Relaxed structures from a DFT study of interstitial O near the interface of amorphous Al2O3 on amorphous InGa3Zn2O8

They can include metastable forms and reference structures, such as a clean host or a free molecule. Learned potentials proposed many of the starting structures, and made any amorphous part.

A periodic cell (Al52Ga30In10O159Zn20, charge -2), relaxed in r2SCAN:
271
Lattice="11 0 0 0 11 0 0 0 25.3497" pbc="T T T"
Ga 8.366 3.917 0.205
O 7.884 9.377 0.206
O 0.281 9.899 0.27
In 2.504 3.901 0.437
Zn 7.64 0.354 0.714
Zn 3.59 0.675 0.686
O 5.609 7.19 0.701
Ga 5.537 5.233 0.933
Ga 9.59 9.077 0.932
Ga 3.422 7.347 1.007
O 3.681 5.474 1.125
O 8.945 5.475 1.118
O 5.765 3.19 1.176
In 10.981 6.186 1.24
O 1.505 7.727 1.176
O 8.994 2.816 1.554
O 2.966 2.283 1.672
Zn 10.941 2.847 1.716
O 3.275 10.102 1.727
O 0.351 0.963 1.771
Zn 1.422 9.721 1.913
O 6.305 0.363 2.124
O 9.011 10.554 2.114
O 0.783 4.47 2.304
O 9.877 7.786 2.328
Ga 6.038 2.095 2.591
O 6.037 5.505 2.749
Zn 8.296 6.388 2.755
O 3.938 7.822 2.762
O 7.264 8.012 3.035
Ga 10.287 0.362 3.213
Zn 8.744 3.637 3.253
Ga 5.634 7.281 3.285
In 7.302 10.026 3.442
Ga 2.819 2.002 3.465
Ga 3.82 9.851 3.462
O 0.392 9.818 3.624
O 4.651 2.535 3.83
O 1.022 6.762 3.834
O 7.303 2.449 3.878
Zn 4.807 4.598 3.895
Ga 10.73 8.049 3.972
O 2.809 0.329 4.133
Ga 1.299 4.852 4.05
O 10.009 1.924 4.234
O 8.745 5.219 4.259
O 5.43 9.829 4.312
Zn 2.87 7.151 4.402
O 1.756 2.975 4.549
O 3.131 5.222 4.586
O 8.737 10.698 4.856
O 5.229 7.193 5.112
O 3.078 8.922 5.079
Ga 8.316 1.525 5.175
Zn 1.631 10.238 5.196
Ga 5.484 2.482 5.536
O 5.939 4.274 5.566
O 10.04 7.982 5.636
O 0.547 4.779 5.785
Zn 10.651 3.019 5.891
O 6.64 1.162 6.024
Ga 4.907 8.907 5.955
In 7.869 4.948 6.187
O 8.738 2.824 6.482
In 2.411 3.847 6.503
Zn 4.857 5.881 6.453
O 4.055 2.444 6.696
Zn 10.816 6.398 6.713
O 6.779 9.255 6.699
In 9.015 9.509 6.664
O 0.584 10.314 6.764
O 4.485 10.54 7.067
O 0.9 2.463 7.368
O 9.34 5.487 7.447
Ga 6.299 10.907 7.352
Zn 1.745 0.651 7.599
O 3.553 5.124 7.617
O 6.419 5.901 7.64
O 1.355 7.206 7.611
O 4.466 7.95 7.715
Ga 0.958 8.904 8.005
O 8.797 0.162 8.064
O 8.62 8.308 8.278
Ga 4.461 2.017 8.443
In 8.144 2.187 8.517
In 6.597 7.787 8.636
Ga 4.142 9.547 8.635
O 6.124 1.214 8.689
Zn 3.003 6.663 8.678
O 2.373 9.818 8.725
O 2.877 1.374 9.004
Ga 5.697 4.862 9.112
Ga 0.459 2.686 9.2
O 7.274 3.947 9.216
Zn 8.887 5.187 9.299
O 10.796 9.244 9.361
O 9.745 3.231 9.508
O 5.757 9.636 9.549
O 4.62 3.392 9.671
O 1.665 3.979 9.781
Ga 9.681 10.775 9.789
O 0.228 0.938 9.919
O 4.85 6.294 9.912
Ga 9.436 7.925 9.897
O 7.799 6.84 10.129
O 10.306 6.325 10.222
Zn 1.967 0.109 10.265
Zn 6.444 0.203 10.542
O 8.275 1.012 10.5
Ga 3.125 3.327 10.743
O 2.343 6.968 10.7
In 0.864 5.434 11.133
O 9.159 9.428 11.163
O 2.993 9.852 11.287
In 9.198 2.568 11.591
O 2.554 1.823 11.66
Ga 4.237 6.441 11.669
Zn 7.675 6.17 11.895
Ga 2.151 8.397 11.939
O 5.384 0.948 12.016
O 0.036 3.53 11.957
O 3.453 4.691 12.011
O 8.236 4.363 12.219
O 5.908 6.881 12.443
Zn 3.664 0.227 12.481
Ga 1.081 1.584 12.796
O 10.292 1.132 12.88
Ga 9.659 9 12.876
O 3.406 7.535 13.039
O 0.546 8.336 12.962
O 8.421 7.63 13.221
O 0.636 5.646 13.27
Ga 6.174 1.804 13.393
O 1.955 0.064 13.498
Ga 6.641 8.191 13.545
O 8.006 2.064 13.696
O 5.948 3.611 13.672
Al 0.046 4.057 13.653
Zn 4.091 4.155 13.712
O 6.565 9.989 13.802
Al 7.811 3.981 13.881
O 1.248 2.857 14.103
Al 0.711 7.069 14.246
O 9.669 9.991 14.44
Ga 9.441 0.924 14.594
O 9.562 4.038 14.613
O 7.45 5.507 14.83
Al 3.713 7.501 14.842
O 4.178 5.693 15.017
O 5.497 1.318 15.115
O 5.749 7.586 15.13
O 3.364 9.31 15.121
Al 2.004 10.482 15.131
O 2.067 6.79 15.295
O 10.358 7.277 15.323
Al 6.485 10.818 15.325
O 3.286 3.419 15.496
Al 5.842 5.763 15.645
Al 8.785 6.473 15.625
O 8.073 0.343 15.941
O 10.544 1.893 15.94
Al 1.454 2.509 15.854
Al 2.554 5.12 15.882
Al 9.95 8.976 15.939
O 2.299 0.953 16.049
O 0.678 9.665 16.04
Al 4.791 2.678 16.141
O 8.283 8.168 16.116
O 0.866 4.277 16.171
Al 9.874 3.587 16.399
O 5.815 4.101 16.499
O 5.76 9.789 16.536
Al 6.609 8.188 16.744
Al 4.087 9.369 16.748
O 8.142 2.882 16.937
O 9.028 5.207 16.916
O 4.077 7.658 17.024
O 6.677 6.351 17.206
Al 7.361 4.437 17.34
Al 8.038 1.223 17.475
O 2.706 5.311 17.629
O 4.372 1.93 17.651
O 2.937 10.203 17.671
O 1.614 2.525 17.822
Al 1.181 9.626 17.769
Al 2.747 1.026 17.922
O 10.249 9.116 18.118
O 10.364 3.469 18.229
Al 1.237 4.351 18.215
Al 2.926 6.984 18.159
O 1.464 7.964 18.238
O 6.609 0.623 18.331
O 9.423 0.828 18.507
O 6.918 8.533 18.47
O 0.947 0.197 18.603
Al 10.992 1.809 18.55
O 0.188 5.747 18.575
Al 7.32 6.828 18.931
Al 9.539 5.063 18.952
Al 10.816 7.442 18.956
O 7.586 4.775 19.077
O 9.061 6.868 19.116
Al 5.207 1.558 19.201
Al 6.456 10.065 19.373
Al 9.534 10.254 19.35
O 3.472 0.941 19.676
O 4.805 9.355 19.657
O 3.528 6.824 19.792
O 1.934 4.26 20.031
O 6.038 2.909 20.12
O 6.03 6.439 20.093
O 8.035 10.078 20.227
O 0.533 1.889 20.271
Al 1.058 0.147 20.485
Al 6.22 4.697 20.509
O 5.789 0.464 20.62
Al 4.982 7.831 20.644
O 2.182 9.742 20.595
O 9.864 4.702 20.678
O 0.268 7.498 20.677
Al 3.858 10.475 20.678
Al 3.002 5.485 20.789
O 10.51 10.322 20.787
Al 1.384 3.05 21.215
O 4.434 4.596 21.363
Al 6.641 1.817 21.473
Al 0.126 5.825 21.533
Al 1.814 8.146 21.533
O 6.332 8.571 21.621
O 1.885 6.247 21.923
O 3.673 8.214 21.895
Al 7.686 9.566 21.892
O 8.323 2.343 21.956
O 7.261 4.88 22.019
Al 8.944 4.21 22.134
O 2.756 2.449 22.235
O 1.09 0.389 22.285
O 0.505 3.986 22.392
O 3.994 10.934 22.483
Al 10.705 10.174 22.602
Al 4.194 3.401 22.651
O 9.175 9.056 22.722
O 7.179 0.102 22.842
O 5.691 2.47 22.829
O 9.858 6.039 22.766
Al 2.56 0.83 23.046
O 0.896 8.82 23.037
Al 8.518 1.363 23.45
Al 6.646 5.776 23.43
O 5.067 6.383 23.408
Al 4.292 7.911 23.49
Al 5.452 10.808 23.528
Al 9.32 7.474 23.553
O 10.014 0.478 23.877
O 9.321 3.757 23.918
O 7.647 7.117 24.035
Al 0.088 3.961 24.066
O 5.461 9.148 24.148
O 4.084 3.499 24.41
O 2.962 8.027 24.637
O 2.148 0.56 24.701
O 7.567 1.92 24.843
Al 5.742 2.601 24.754
O 6.693 4.583 24.804
Al 1.132 8.395 24.784
O 5.136 0.882 24.88
O 0.964 5.168 24.986
O 10.339 7.705 24.988
O 0.551 2.594 25.086
Al 6.661 8.209 25.073
Al 0.442 0.753 25.247

A periodic cell (Al52Ga30In10O159Zn20), relaxed in r2SCAN:
271
Lattice="11 0 0 0 11 0 0 0 25.3497" pbc="T T T"
Ga 8.355 3.908 0.207
O 7.854 9.375 0.218
O 0.282 9.903 0.28
In 2.511 3.892 0.423
Zn 7.544 0.333 0.713
Zn 3.6 0.653 0.684
O 5.592 7.189 0.7
Ga 5.533 5.24 0.949
Ga 9.579 9.097 0.91
Ga 3.433 7.337 1.01
O 8.935 5.469 1.137
O 5.761 3.193 1.182
O 3.672 5.46 1.151
In 10.97 6.195 1.224
O 1.506 7.726 1.192
O 8.972 2.827 1.583
O 2.957 2.268 1.663
Zn 10.915 2.857 1.679
O 0.341 0.978 1.768
O 3.287 10.094 1.757
Zn 1.432 9.708 1.908
O 8.971 10.554 2.116
O 6.263 0.358 2.198
O 0.743 4.467 2.301
O 9.856 7.806 2.309
Ga 6.008 2.111 2.601
Zn 8.284 6.409 2.735
O 5.994 5.506 2.785
O 3.919 7.797 2.789
O 7.239 7.971 3.119
Ga 10.251 0.388 3.172
Zn 8.699 3.716 3.232
Ga 2.787 1.985 3.445
Ga 5.601 7.27 3.384
Ga 3.858 9.811 3.479
In 7.284 9.991 3.451
O 0.371 9.849 3.613
O 4.603 2.561 3.827
O 7.256 2.533 3.886
Zn 4.711 4.608 3.864
O 0.936 6.728 3.882
Ga 10.702 8.077 3.941
Ga 1.202 4.805 4.05
O 2.918 0.332 4.159
O 9.969 1.92 4.247
O 8.714 5.267 4.289
Zn 2.798 7.103 4.373
O 5.444 9.638 4.389
O 1.68 2.898 4.555
O 3.024 5.148 4.619
O 8.688 10.759 4.844
Ga 8.252 1.589 5.146
O 2.99 8.882 5.085
Zn 1.652 10.307 5.123
O 5.01 7.049 5.172
Ga 5.42 2.488 5.52
O 5.86 4.277 5.581
O 10.002 8.047 5.612
O 0.429 4.69 5.781
Zn 10.651 2.895 5.859
O 6.571 1.142 5.966
Ga 4.715 8.736 6.025
In 7.767 5.004 6.166
O 8.674 2.892 6.487
In 2.357 3.83 6.467
Zn 4.737 5.723 6.522
Zn 10.67 6.341 6.539
In 9.386 9.793 6.602
O 4.013 2.434 6.721
O 0.573 10.287 6.675
O 6.609 8.365 6.815
O 4.519 10.368 6.996
O 7.37 9.535 7.292
Ga 6.2 10.961 7.331
O 0.931 2.419 7.429
O 9.125 5.743 7.473
O 1.218 7.041 7.495
O 3.41 5.066 7.715
Zn 1.535 0.564 7.794
O 6.24 5.794 7.769
Ga 0.848 8.736 7.82
O 4.096 7.981 7.927
O 9.029 0.39 8.035
Ga 4.419 1.989 8.446
In 8.114 2.254 8.514
O 10.11 8.955 8.512
O 6.14 1.272 8.65
Zn 2.764 6.622 8.708
Ga 3.859 9.755 8.704
O 3.193 0.756 8.909
In 6.057 7.696 8.869
O 1.999 9.629 8.874
Ga 0.431 2.729 9.215
Ga 5.626 4.746 9.195
Zn 8.849 5.141 9.261
O 7.262 3.95 9.403
O 9.738 3.254 9.544
O 5.547 9.724 9.562
O 4.515 3.311 9.702
O 0.309 0.888 9.757
Ga 9.658 10.93 9.758
O 1.636 3.966 9.857
Ga 9.473 7.954 9.918
O 7.757 7.348 9.985
O 4.897 6.217 10.074
Zn 1.969 0.076 10.4
O 10.06 6.282 10.378
Zn 6.346 0.245 10.525
O 8.251 1.006 10.522
O 2.073 6.928 10.618
Ga 3.088 3.373 10.866
O 9.805 9.495 11.008
In 0.717 5.402 11.211
O 3.062 9.778 11.279
O 2.496 1.756 11.533
In 9.181 2.608 11.666
Zn 7.9 6.322 11.749
Ga 4.482 6.345 11.863
Ga 2.222 8.288 11.886
O 5.364 1.008 12.033
O 0.02 3.538 12.085
O 3.551 4.671 12.097
O 8.264 4.481 12.166
Zn 3.726 0.142 12.515
O 6.132 6.903 12.451
O 10.315 1.049 12.812
Ga 1.09 1.539 12.782
Ga 9.891 9.132 12.855
O 3.518 7.488 12.991
O 8.552 7.846 12.981
O 0.67 8.353 13.002
O 0.671 5.663 13.312
Ga 6.219 1.856 13.388
O 2.008 0.038 13.471
O 8.061 2.107 13.609
Ga 6.795 8.247 13.565
O 6.021 3.671 13.652
Zn 4.136 4.095 13.803
Al 7.86 4.094 13.836
O 6.604 10.042 13.781
Al 0.182 4.069 13.861
O 1.399 2.781 14.043
Al 0.745 7.087 14.287
O 9.743 10.03 14.456
Ga 9.476 0.945 14.58
O 9.561 4.02 14.607
O 7.53 5.609 14.8
Al 3.785 7.518 14.836
O 4.238 5.712 15.01
O 5.547 1.366 15.105
O 5.806 7.623 15.104
O 3.434 9.321 15.094
Al 2.061 10.479 15.121
O 2.135 6.832 15.283
O 10.381 7.294 15.349
Al 6.514 10.851 15.316
O 3.342 3.435 15.528
Al 5.911 5.799 15.626
Al 8.82 6.5 15.726
Al 1.533 2.514 15.818
O 8.102 0.386 15.913
O 10.592 1.91 15.889
O 0.875 4.307 15.858
Al 2.574 5.148 15.856
O 2.356 0.954 16.035
Al 10.002 9.007 15.967
O 0.744 9.662 16.028
O 8.312 8.22 16.087
Al 4.851 2.697 16.169
Al 9.871 3.571 16.384
O 5.877 4.13 16.475
O 5.799 9.815 16.524
Al 6.648 8.222 16.744
Al 4.133 9.375 16.743
O 9.064 5.195 16.937
O 8.175 2.883 16.961
O 4.121 7.658 17.012
O 6.75 6.379 17.185
Al 7.392 4.436 17.365
Al 8.061 1.221 17.479
O 2.673 5.312 17.604
O 4.414 1.948 17.661
O 2.984 10.21 17.658
O 1.655 2.583 17.76
Al 1.234 9.64 17.761
Al 2.786 1.037 17.912
Al 2.954 6.986 18.147
O 10.281 9.137 18.083
O 10.434 3.487 18.189
O 1.497 7.975 18.23
O 6.637 0.626 18.334
Al 1.297 4.35 18.341
O 9.467 0.833 18.48
Al 0.031 1.817 18.52
O 6.951 8.55 18.47
O 1.004 0.23 18.569
O 0.229 5.749 18.582
Al 9.57 5.077 18.947
Al 7.35 6.846 18.939
Al 10.855 7.453 18.95
O 7.615 4.792 19.087
O 9.099 6.885 19.082
Al 5.238 1.566 19.214
Al 9.557 10.262 19.336
Al 6.478 10.071 19.389
O 4.821 9.363 19.645
O 3.495 0.955 19.67
O 3.555 6.809 19.776
O 6.067 2.918 20.129
O 1.981 4.256 20.067
O 6.056 6.449 20.09
O 0.573 1.912 20.236
O 8.066 10.1 20.225
Al 1.09 0.166 20.469
Al 6.242 4.707 20.522
O 5.808 0.468 20.624
Al 5.003 7.842 20.637
O 2.204 9.756 20.585
O 9.888 4.712 20.669
O 0.287 7.512 20.673
Al 3.882 10.486 20.673
Al 3.037 5.504 20.821
O 10.547 10.331 20.761
Al 1.399 3.041 21.243
O 4.463 4.602 21.378
Al 6.667 1.821 21.484
Al 0.139 5.841 21.535
Al 1.827 8.165 21.531
O 6.354 8.597 21.597
O 1.895 6.258 21.929
O 3.686 8.211 21.884
Al 7.708 9.584 21.888
O 8.347 2.349 21.968
O 7.281 4.884 22.026
Al 8.967 4.218 22.136
O 2.775 2.453 22.249
O 1.101 0.419 22.267
O 0.502 3.986 22.394
O 4.007 10.94 22.482
Al 10.724 10.188 22.585
Al 4.216 3.398 22.656
O 9.196 9.066 22.713
O 7.196 0.109 22.848
O 5.707 2.462 22.84
O 9.867 6.043 22.761
Al 2.572 0.829 23.047
O 0.916 8.843 23.035
Al 6.654 5.773 23.435
O 5.079 6.39 23.406
Al 8.534 1.368 23.464
Al 9.324 7.481 23.542
Al 4.286 7.909 23.487
Al 5.465 10.808 23.524
O 10.034 0.481 23.875
O 9.325 3.768 23.932
O 7.654 7.12 24.035
Al 0.091 3.966 24.07
O 5.457 9.146 24.136
O 4.096 3.492 24.415
O 2.96 8.019 24.643
O 2.157 0.546 24.701
Al 5.75 2.601 24.76
O 6.69 4.587 24.816
Al 1.136 8.4 24.782
O 5.172 0.865 24.904
O 7.577 1.921 24.861
O 0.969 5.17 24.991
O 10.342 7.713 24.979
O 0.563 2.594 25.08
Al 6.646 8.199 25.061
Al 0.448 0.752 25.237

A periodic cell (Al52Ga30In10O159Zn20), relaxed in r2SCAN:
271
Lattice="11 0 0 0 11 0 0 0 25.3497" pbc="T T T"
Ga 8.366 3.898 0.245
O 7.877 9.378 0.24
O 0.297 9.916 0.289
In 2.526 3.912 0.414
Zn 7.557 0.33 0.701
Zn 3.617 0.685 0.684
O 5.651 7.188 0.78
Ga 9.601 9.098 0.925
Ga 5.551 5.225 0.975
Ga 3.431 7.342 1.017
O 5.795 3.18 1.219
O 3.692 5.472 1.153
O 8.941 5.465 1.172
In 10.967 6.195 1.206
O 1.512 7.729 1.203
O 8.985 2.829 1.64
O 2.982 2.304 1.663
Zn 10.931 2.893 1.684
O 3.331 10.095 1.718
O 0.368 1.012 1.771
Zn 1.478 9.733 1.89
O 9.014 10.553 2.149
O 6.293 0.352 2.172
O 0.764 4.503 2.321
O 9.88 7.792 2.312
Ga 6.038 2.086 2.64
O 6.009 5.476 2.818
Zn 8.317 6.371 2.802
O 3.94 7.811 2.783
O 7.292 7.971 3.139
Ga 10.309 0.395 3.169
Zn 8.689 3.62 3.336
Ga 5.639 7.269 3.302
Ga 2.805 2.023 3.442
In 7.325 10.004 3.446
Ga 3.885 9.854 3.451
O 0.421 9.859 3.589
O 4.63 2.527 3.869
Zn 4.771 4.566 3.941
Ga 10.757 8.116 3.904
O 7.267 2.415 3.983
O 0.988 6.755 3.952
O 2.889 0.352 4.093
Ga 1.272 4.835 4.061
O 9.956 1.832 4.323
O 8.68 5.202 4.373
Zn 2.853 7.165 4.383
O 5.469 9.795 4.363
O 1.721 2.962 4.556
O 3.093 5.215 4.695
O 8.616 10.633 4.992
O 5.194 7.208 5.144
O 3.065 8.936 5.061
Zn 1.688 10.322 5.125
Ga 8.253 1.469 5.287
Ga 5.396 2.385 5.6
O 10.037 8.013 5.56
O 5.793 4.209 5.668
Zn 10.691 2.892 5.834
O 0.468 4.707 5.798
Ga 4.835 8.906 5.989
O 6.609 1.168 6.214
In 7.687 4.916 6.218
Zn 4.717 5.932 6.444
Zn 10.801 6.398 6.409
O 8.728 2.894 6.546
In 2.402 3.905 6.534
O 3.931 2.418 6.747
In 8.885 9.325 6.684
O 0.65 10.386 6.67
O 6.807 9.069 7.012
O 4.54 10.503 7.001
O 0.918 2.513 7.423
O 9.174 5.811 7.51
O 1.185 7.144 7.524
Zn 1.605 0.695 7.64
O 6.275 5.942 7.645
Ga 6.344 10.812 7.581
O 3.543 5.162 7.756
O 4.235 8.021 7.789
Ga 0.814 8.878 7.776
O 8.755 7.187 7.874
O 8.434 0.104 8.048
Ga 4.368 1.935 8.467
In 7.973 2.19 8.512
O 10.108 9.203 8.544
Ga 3.86 9.774 8.615
Zn 2.786 6.79 8.704
O 6.043 1.273 8.788
In 6.189 7.773 8.786
O 3.083 0.738 8.891
O 2.071 9.436 8.945
Ga 5.395 4.828 8.973
O 7.102 4.008 9.113
Ga 0.349 2.695 9.216
Zn 8.736 4.994 9.438
O 9.624 3.19 9.508
O 5.563 9.793 9.484
O 0.178 0.836 9.631
O 4.41 3.339 9.648
Ga 9.378 7.889 9.734
Ga 9.549 10.809 9.691
O 1.547 3.959 9.824
O 4.87 6.302 9.994
O 7.633 7.634 10.243
O 9.941 6.23 10.329
Zn 1.84 10.982 10.31
O 8.229 0.979 10.523
Zn 6.304 0.258 10.591
O 2.03 6.919 10.608
Ga 3.01 3.366 10.839
O 9.782 9.42 10.991
In 0.652 5.418 11.169
O 2.985 9.803 11.308
O 2.402 1.732 11.468
In 9.15 2.537 11.685
Ga 4.455 6.345 11.795
Zn 7.857 6.353 11.772
Ga 2.18 8.286 11.875
O 10.955 3.548 12.04
O 5.304 1.028 12.062
O 8.196 4.456 12.098
O 3.524 4.666 12.054
Zn 3.657 0.167 12.49
O 6.075 6.838 12.503
O 10.295 1.049 12.82
Ga 1.07 1.517 12.78
Ga 9.838 9.083 12.815
O 3.49 7.475 12.956
O 0.637 8.338 12.996
O 8.523 7.786 13.077
O 0.632 5.657 13.277
Ga 6.178 1.86 13.41
O 1.976 0.047 13.495
O 8.027 2.097 13.599
Ga 6.753 8.229 13.562
O 5.99 3.672 13.663
Al 0.141 4.061 13.81
Zn 4.109 4.121 13.773
Al 7.826 4.099 13.8
O 6.576 10.029 13.777
O 1.371 2.794 14.014
Al 0.719 7.071 14.267
O 9.717 10.012 14.418
Ga 9.459 0.924 14.578
O 9.532 4.02 14.573
O 7.503 5.595 14.797
Al 3.758 7.507 14.795
O 4.215 5.708 15.005
O 5.532 1.361 15.124
O 5.778 7.621 15.111
O 3.401 9.302 15.091
Al 2.037 10.473 15.134
O 2.113 6.82 15.26
O 10.369 7.285 15.346
Al 6.495 10.841 15.313
O 3.317 3.433 15.511
Al 5.886 5.795 15.624
Al 8.799 6.5 15.702
Al 1.511 2.516 15.799
O 8.09 0.374 15.91
O 10.574 1.909 15.869
O 0.846 4.3 15.86
Al 2.55 5.143 15.85
Al 9.979 8.999 15.922
O 2.336 0.957 16.035
O 0.706 9.67 16.036
O 8.298 8.219 16.092
Al 4.826 2.704 16.168
Al 9.867 3.58 16.364
O 5.854 4.132 16.483
O 5.777 9.812 16.525
Al 6.627 8.218 16.743
Al 4.11 9.359 16.733
O 8.166 2.884 16.947
O 9.055 5.199 16.921
O 4.116 7.651 17.031
O 6.738 6.377 17.183
Al 7.384 4.437 17.353
Al 8.056 1.224 17.471
O 2.656 5.309 17.599
O 2.964 10.206 17.649
O 4.396 1.955 17.665
O 1.638 2.581 17.759
Al 1.206 9.634 17.767
Al 2.771 1.035 17.907
O 10.284 9.134 18.124
O 10.418 3.487 18.187
Al 2.945 6.98 18.151
O 1.49 7.969 18.231
O 6.63 0.635 18.333
Al 1.287 4.346 18.342
O 9.457 0.833 18.484
Al 0.021 1.82 18.526
O 6.941 8.553 18.468
O 0.997 0.23 18.578
O 0.223 5.745 18.604
Al 9.561 5.073 18.946
Al 7.345 6.847 18.928
Al 10.845 7.456 18.955
O 7.607 4.79 19.081
O 9.091 6.88 19.084
Al 5.229 1.575 19.214
Al 6.476 10.081 19.376
Al 9.552 10.265 19.35
O 3.489 0.954 19.674
O 4.829 9.367 19.667
O 3.552 6.808 19.782
O 6.056 2.929 20.136
O 1.988 4.25 20.069
O 6.061 6.457 20.095
O 0.572 1.915 20.242
O 8.055 10.09 20.233
Al 1.092 0.168 20.473
Al 6.248 4.717 20.526
O 5.81 0.481 20.629
Al 5.005 7.843 20.646
O 2.207 9.755 20.599
O 9.875 4.716 20.675
O 0.28 7.521 20.68
Al 3.884 10.493 20.68
Al 3.035 5.504 20.825
O 10.54 10.348 20.777
Al 1.405 3.039 21.247
O 4.468 4.623 21.402
Al 6.665 1.835 21.485
Al 0.131 5.847 21.525
Al 1.827 8.161 21.536
O 6.343 8.584 21.645
O 1.886 6.254 21.928
O 3.688 8.191 21.899
Al 7.703 9.576 21.897
O 8.348 2.354 21.979
O 7.281 4.892 22.04
Al 8.968 4.222 22.149
O 1.111 0.424 22.275
O 2.786 2.462 22.26
O 0.494 3.976 22.394
O 4.016 10.934 22.495
Al 10.729 10.194 22.592
Al 4.228 3.408 22.669
O 9.198 9.069 22.722
O 9.877 6.046 22.77
O 7.203 0.104 22.864
O 5.721 2.474 22.852
O 0.921 8.848 23.043
Al 2.583 0.835 23.051
Al 8.536 1.363 23.466
Al 6.666 5.771 23.461
O 5.091 6.393 23.485
Al 9.332 7.486 23.547
Al 4.303 7.915 23.499
Al 5.475 10.802 23.538
O 10.042 0.488 23.884
O 9.325 3.789 23.956
Al 0.091 3.979 24.069
O 7.67 7.115 24.06
O 5.467 9.146 24.176
O 4.116 3.497 24.43
O 2.166 0.573 24.708
O 2.971 8.025 24.654
Al 5.773 2.609 24.776
O 6.701 4.576 24.841
Al 1.147 8.407 24.786
O 5.19 0.875 24.906
O 7.604 1.93 24.876
O 0.982 5.18 24.986
O 10.354 7.721 24.985
O 0.56 2.614 25.091
Al 6.665 8.194 25.091
Al 0.456 0.771 25.238
